According to r2SCAN, Cu2CdSnTe3S(021) (Cm) (remark: may be polar) has a surface energy of 0.35 J/m2.
According to r2SCAN, GaSb(BO3)2(11-1) (C2) has a surface energy of 0.70 J/m2.
According to r2SCAN+rVV10, La3PtI3(210) (I4_132) has a surface energy of 0.59 J/m2.
At the r2SCAN level, the (100) surface of La9Ni5O19 (Fmm2) shows a surface energy of 0.95 J/m2.
According to r2SCAN, HoRh2Sn(100) (I4/mmm) has a surface energy of 1.26 J/m2.
According to r2SCAN, the (001) surface of Y17Bi6AlO36 (P1) (remark: may be polar) has a surface energy of 1.02 J/m2.
At the r2SCAN+rVV10 level, Na2HgSiTe4(321) (I-42m) shows a surface energy of 0.38 J/m2.
At the r2SCAN level, SrRhAl4Si2(102) (P4/mmm) shows a surface energy of 0.99 J/m2.
At the r2SCAN level, the (120) surface of ZnAs2 (P21/c) (remark: perhaps lowered by a distortion) shows a surface energy of 0.57 J/m2.
According to r2SCAN+rVV10, LaGaTe2(021) (Pmc2_1) has a surface energy of 0.38 J/m2.
According to r2SCAN, the (001) surface of Zn2GeO4 (P4122) has a surface energy of 1.11 J/m2.
At the r2SCAN level, ScW2(311) (Fd-3m) shows a surface energy of 2.50 J/m2.